DFT results

ordered Cd0.5Hg0.5S (R3m)
functional: MACE-MPA-0 (machine-learned potential)
ΔEf: -0.4 eV per atom

hafnium zirconium nitride (Hf2Zr5N7) (C2/m), 48% unlike-species pairs, C2/m ordering
functional: r2SCAN
ΔEf: -2.0 eV per atom

Be-Os compound Be2Os (P63/mmc)
functional: PET-OMat-S (machine-learned potential)
ΔEf: -0.3 eV per atom

potassium titanium hafnium oxide (KTiHf2O6) (Amm2)
functional: SCAN
remark: doubtful: it includes the strain energy of another functional's geometry
ΔEf: -3.2 eV per atom

K2CdF2Cl2 (P4/mmm)
functional: SevenNet-l3i5+D3(BJ) (machine-learned potential)
ΔEf: -2.2 eV per atom

tantalum niobium vanadium carbide (TaNb3V2C3) (Cm)
functional: PBEsol
ΔEf: -0.5 eV per atom

Ge2SnTiO6 (P4/mmm)
functional: PBE
ΔEf: -1.5 eV per atom

Al2NP (P3m1)
functional: PBEsol
ΔEf: -0.7 eV per atom

GaBAsSb (Immm)
functional: LDA
remark: doubtful: it includes the strain energy of another functional's geometry
ΔEf: 0.8 eV per atom

Mn-Ir-Ni compound MnIr6Ni5 (P4/mmm)
functional: vdW-DF-cx
remark: doubtful: it includes the strain energy of another functional's geometry
ΔEf: 0.0 eV per atom

GaSBr (Pmmn)
functional: r2SCAN
remark: doubtful: it includes the strain energy of another functional's geometry
ΔEf: -0.8 eV per atom

Ni-Cu-In compound NiCuIn (P63/mmc)
functional: WC
remark: doubtful: it includes the strain energy of another functional's geometry
ΔEf: 0.0 eV per atom

titanium tantalum carbide (Ti5TaC6) (C2/m)
functional: PET-OMat-S (machine-learned potential)
ΔEf: -0.9 eV per atom

HfZrGe2O8 (Cm)
functional: r2SCAN
ΔEf: -2.7 eV per atom

copper mercury iodide (CuHgI4) (P-4m2)
functional: vdW-DF2
ΔEf: -0.6 eV per atom

Sr2MgWO6 (strontium magnesium tungstate) (P4/mcc)
functional: revPBE
remark: doubtful: it includes the strain energy of another functional's geometry
ΔEf: -2.7 eV per atom

lead niobium tin oxide (Pb3Nb2SnO9) (Cm)
functional: PBEsol
ΔEf: -1.9 eV per atom

NbPtSe2Te2 (P3m1)
functional: LDA
remark: doubtful: it includes the strain energy of another functional's geometry
ΔEf: -0.4 eV per atom

Mo-Re compound MoRe (P3m1)
functional: TPSS
remark: doubtful: it includes the strain energy of another functional's geometry
ΔEf: 0.2 eV per atom

sodium cadmium iodide (Na6CdI8) (Fm-3m)
functional: PET-OMAD-S (machine-learned potential)
ΔEf: -1.2 eV per atom

K4PCl (R-3m)
functional: r2SCAN
ΔEf: -0.9 eV per atom

Ru2CSi (P21)
functional: MACE-MPA-0 (machine-learned potential)
ΔEf: 0.1 eV per atom

ordered W0.5Mo0.5SeTe (P-6m2)
functional: LAK
remark: doubtful: it includes the strain energy of another functional's geometry
ΔEf: -0.3 eV per atom

strontium zirconium osmium oxide (Sr2ZrOsO6) (P4/mmm)
functional: rSCAN
remark: doubtful: it includes the strain energy of another functional's geometry
ΔEf: -2.8 eV per atom